Computed values

* zinc-blende InP (F4̄3m, #216), Niᵢ: r²SCAN+rVV10 distance from the Ni atom to its nearest neighbour, P (charge +1) 2.28 Å